r2SCAN+rVV10 predicts that KSnBi (space group P6_3mc, hexagonal) has an atomic volume of 37.8 Å³ per atom.